First-principles data

| Formula | Symmetry | Theory | Remark | Highest phonon wavenumber at q = 0 (without LO–TO splitting) [cm⁻¹] |
|---|---|---|---|---|
| KLi$_2$As | R-3m, no. 166 | PET-OMat-S (machine-learned potential) | without LO-TO splitting | 419 |
| Ge$_{11}$C | C2, no. 5 | DFT-PBEsol | without LO-TO splitting | 565 |
| CaLaYAg | P4mm, no. 99 | SevenNet-l3i5 (machine-learned potential) | without LO-TO splitting | 145 |
| Sb$_2$S$_2$Te | R-3m, no. 166 | PBEsol+D3 | doubtful: it relaxed to a cell whose proportions differ from the given one's by over 8%; without LO-TO splitting | 263 |
| Mg3Y3RhPd2 | P-62m | DFT-PBEsol | without LO-TO splitting | 294 |
| MgZrSb | I4/mmm, no. 139 | PET-OMat-S (machine-learned potential) | without LO-TO splitting | 238 |
| Ag$_2$Cu$_7$ | R-3, no. 148 | DFT-PBEsol | without LO-TO splitting | 233 |
| MgMo$_2$Si$_2$ | P4/mbm, no. 127 | PET-OMAD-S (machine-learned potential) | without LO-TO splitting | 515 |